orthorhombic ordered In0.5Ga0.5P0.5As0.5 (space group Pmm2), -2.4% strain applied along the [001] axis; vdW-DF-C09; calculated band gap 0.3 eV
cubic GaCoOsTi (space group F-43m); HSEsol (remark: doubtful); calculated smallest direct gap 0.632 eV
rhombohedral Pd3Fe (space group R-3m); optPBE-vdW; net magnetization 1.0 μB/atom [experiment: Pd3Fe (Cu3Au type, Pm-3m): saturation moment per atom = 1 μB (approximate value)]
MgIn2O4 (space group R3m); DFT-PBEsol; lowest zone-center optical phonon frequency (negative if imaginary) 91.18 cm⁻¹; average lattice thermal conductivity at 300 K 15.04 W m⁻¹ K⁻¹; in-plane (⊥ c) lattice thermal conductivity at 300 K 15.85 W m⁻¹ K⁻¹; lattice thermal conductivity parallel to c (300 K) 13.44 W m⁻¹ K⁻¹; κ_l,avg (300 K, no isotope scattering) 15.08 W m⁻¹ K⁻¹
monoclinic VRbI6 (space group C2/m); DFT-r2SCAN (remark: doubtful: it relaxed to a cell whose proportions differ from the given one's by over 8%); average volume per atom 43 Å³/atom
monoclinic ordered Mg0.75Cd0.25S0.25Se0.25Te0.5 (space group Cm), P = 3 GPa; DFT-r2SCAN; cell parameter a 8.592 angstrom; cell parameter along the b axis 8.594 angstrom; lattice constant c 7.366 angstrom; mass per unit volume 4.145 g/cm3; ⟨d_NN⟩ 2.534 angstrom; distance from magnesium to the closest atom in its first coordination shell 2.430 angstrom
hexagonal Al3Ga2CuMg3 (space group P-62m); SevenNet-0 (machine-learned potential); average volume per atom 18 Å³/atom
trigonal BeCaPH (space group P3m1); DFT-PBEsol; Debye temperature from elastic constants 686.2 K
cubic AlNiGe (space group F-43m); N12; DOS near E_F (about ±0.2 eV) 0.323 states/eV per atom; average band velocity magnitude at E_F 9.430 10⁵ m/s
RbK2NaBr4 (space group P2/m), -1.5% biaxial strain in the (001) plane; DFT-r2SCAN; lowest zone-center optical phonon frequency (negative if imaginary) 38.52 cm⁻¹; mean clamped-ion dielectric constant 2.513; isotropically averaged refractive index n(λ → ∞) 1.585
monoclinic V2MgSe4 (space group C2/m); SOGGA; average volume per atom 18 Å³/atom
Eu3MgSe2Te2 (space group R3m); MS-B86bl (remark: doubtful: it includes the strain energy of another functional's geometry); formation energy from the elements -1.6 eV/atom